HSE06//r2SCAN+rVV10 gives the removal of one surface atom as SiI4(g) on 4H-SiC(000-1), with one H on each top C atom, after replacing 9.2 H per nm² by I (0.98 nm² cell) (remark: not checked against measurements; an upper bound; on the hexagonally stacked one of this polytype's two terraces; this coverage is unstable against its neighbours, or a lower structure was missed) a lowest removal energy found among the sites, with any ligands supplied by the surface of -3.95 eV.
RPBE//r2SCAN+rVV10 gives the removal of one surface atom as SiF4(g) on amorphous Si2N2O with 1.7 NH2, 3.4 OH and 3.4 NH per nm², after adsorbing 5.1 HF per nm² (1.18 nm² cell) (remark: not checked against measurements; a rebuilt layer, which a real surface needn't reach; an upper bound; one patch of a glass that a learned potential made; the starting surface has a lower form) a lowest removal energy found among the sites, with any ligands supplied by the surface of 3.37 eV.
r2SCAN+rVV10 gives the removal of one surface atom as Ta(g) on initially unpassivated cubic TaN(100) with oxygen adsorbed to an areal density of 7.8 atoms/nm² (simulation cell with a 0.77 nm² cross-section parallel to the surface) (remark: not checked against measurements; a rebuilt layer, which a real surface needn't reach; an upper bound; r2SCAN+rVV10's magnetism here may be an artefact; the starting surface has a lower form) a lowest removal energy found among the sites, with any ligands supplied by the surface of 9.91 eV.
HSE06//r2SCAN+rVV10 predicts that the removal of one surface atom as GaCl3(g) on GaN(10-10), with one NH2 on each top Ga and one H on each top N, after adsorbing 6.1 HCl per nm² (0.99 nm² cell) (remark: not checked against measurements; an upper bound) has a lowest removal energy found among the sites, with any ligands supplied by the surface of 2.60 eV.
rev-vdW-DF2//r2SCAN+rVV10 gives the removal of one surface atom as SiI2(g) on Si(110):H (one H per top Si atom) after 2.4 nm⁻² of the H is displaced by I (simulation cell with a 1.25 nm² cross-section parallel to the surface) (remark: not checked against measurements; an upper bound) a lowest removal energy found among the sites, with any ligands supplied by the surface of 5.10 eV.
RPBE//r2SCAN+rVV10 gives the removal of one surface atom as GeO(g) on Ge(100)-(2×1) with singly H-capped dimer atoms and 0.8 O/nm² adsorbed (simulation cell with a 1.28 nm² cross-section parallel to the surface) (remark: not checked against measurements; an upper bound) a lowest removal energy found among the sites, with any ligands supplied by the surface of 2.43 eV.
rev-vdW-DF2//r2SCAN+rVV10 predicts that the removal of one surface atom as NbF5(g) on NbN(100), initially unterminated, after 10.3 N/nm² were exchanged for 3 F each (simulation cell with a 0.78 nm² cross-section parallel to the surface) (remark: not checked against measurements; a rebuilt layer, which a real surface needn't reach; an upper bound; the slab may be too thin) has a lowest removal energy found among the sites, with any ligands supplied by the surface of 4.42 eV.
RPBE//r2SCAN+rVV10 gives the removal of one surface atom as Al(g) on initially unpassivated aluminum (100) surface with sulfur adsorbed to an areal density of 18.9 atoms/nm² (simulation cell with a 1.27 nm² cross-section parallel to the surface) (remark: not checked against measurements; a rebuilt layer, which a real surface needn't reach; an upper bound) a lowest removal energy found among the sites, with any ligands supplied by the surface of 4.49 eV.
r2SCAN+rVV10 gives the removal of one surface atom as SiF4(g) on F-substituted α-quartz SiO2(0001) (1.4 O nm⁻² removed from the clean siloxane surface, 2 F added per O removed) (simulation cell with a 1.44 nm² cross-section parallel to the surface) (remark: not checked against measurements; an upper bound) a lowest removal energy found among the sites, with any ligands supplied by the surface of 6.44 eV.
r2SCAN+rVV10 predicts that the removal of one surface atom as SiO(g) on rearranged bare C54-TiSi2(001) carrying 5.1 adsorbed O per nm² (simulation cell with a 1.57 nm² cross-section parallel to the surface) (remark: not checked against measurements; a rebuilt layer, which a real surface needn't reach; an upper bound) has a lowest removal energy found among the sites, with any ligands supplied by the surface of 4.36 eV.
RPBE//r2SCAN+rVV10 predicts that the removal of one surface atom as AsBr3(g) on initially bare GaAs(110), after adsorbing 3.0 Br per nm² (1.35 nm² cell) (remark: not checked against measurements; a rebuilt layer, which a real surface needn't reach; an upper bound) has a lowest removal energy found among the sites, with any ligands supplied by the surface of 2.89 eV.
HSE06//r2SCAN+rVV10 gives the removal of one surface atom as H2O(g) on hydroxylated β-Ga2O3(010), with 5.8 terminal OH and 5.8 bridging OH per nm², after adsorbing 2.9 HF per nm² (1.37 nm² cell) (remark: not checked against measurements; an upper bound; the starting surface has a lower form) a lowest removal energy found among the sites, with any ligands supplied by the surface of 0.68 eV.
r2SCAN+rVV10 gives the removal of one surface atom as W(g) on initially unpassivated tungsten (110) surface with bromine adsorbed to an areal density of 4.7 atoms/nm² (simulation cell with a 0.85 nm² cross-section parallel to the surface) (remark: not checked against measurements; an upper bound) a lowest removal energy found among the sites, with any ligands supplied by the surface of 9.64 eV.
r2SCAN+rVV10 gives the removal of one surface atom as IrI3(g) on initially unpassivated iridium (100) surface with iodine adsorbed to an areal density of 3.4 atoms/nm² (simulation cell with a 1.18 nm² cross-section parallel to the surface) (remark: not checked against measurements; an upper bound) a lowest removal energy found among the sites, with any ligands supplied by the surface of 10.43 eV.
HSE06//r2SCAN+rVV10 predicts that the removal of one surface atom as SrBr2(g) on rearranged form of hydroxylated tetragonal SrTiO3(001), SrO-ended, with OH that bridge two Sr and lattice OH, after replacing 6.6 OH per nm² by Br (1.21 nm² cell) (remark: not checked against measurements; a rebuilt layer, which a real surface needn't reach; an upper bound) has a lowest removal energy found among the sites, with any ligands supplied by the surface of 2.46 eV.
r2SCAN+rVV10 gives the removal of one surface atom as CF4(g) on diamond(100)-(2×1), with one H on each dimer atom, after replacing 7.9 H per nm² by F (1.01 nm² cell) (remark: not checked against measurements; an upper bound) a lowest removal energy found among the sites, with any ligands supplied by the surface of 8.36 eV.